Computed values

| Compound | System | Theory | Remark | Result |
|---|---|---|---|---|
| a-In–Ga–Zn–O with cation ratio In:Ga:Zn = 1:3:6 | Zn atom (bonded to 4 O; to 5 O without the defect; 2.81 Å from the defect) at interstitial H (charge +1; as a hydroxyl; nearest metals Ga at 2.4 Å, Ga at 2.5 Å, Zn at 2.8 Å, In at 3.4 Å and Zn at 3.5 Å) | LAK on r2SCAN geometries | such values missed their lab check; a learned potential made the glass | quadrupole coupling C_Q of ⁶⁷Zn -27.0 MHz |
| a-In–Ga–Zn–O with cation ratio In:Ga:Zn = 2:1:2 | Zn atom (bonded to 4 O; 2.76 Å from the defect) at interstitial H (charge +1; as a hydroxyl; nearest metals Ga at 2.5 Å, Ga at 2.5 Å, Zn at 2.6 Å, In at 2.7 Å and In at 2.7 Å) | LAK on r2SCAN geometries | such values missed their lab check; a learned potential made the glass; includes a lasting rearrangement of the glass | quadrupole coupling C_Q of ⁶⁷Zn 14.0 MHz |
| reaction Sc(MeCp)3* → Sc(cyclo[C(CH2)CHCHCHCH])(MeCp)2* + H* on Al/Sc-terminated Al3Sc(111) precovered with 15.3 Al per nm² | supercell area of 2.03 nm² | RPBE//rev-vdW-DF2 | the surface itself rearranges; it binds differently on the clean surface | energy of the transition state less that on the clean surface, both relative to the gas 0.07 eV |
| the reaction Ru(MeCp)2* → Ru(MeCp)* + (MeCp)* on Ru(0001) precovered with 7.5 CO per nm² | 1.59 nm² cell | rev-vdW-DF2 | this method missed its lab check on clean surfaces' barriers; any barrier to entering the layer is left out | energy of the transition state relative to the gas-phase reactant -0.28 eV |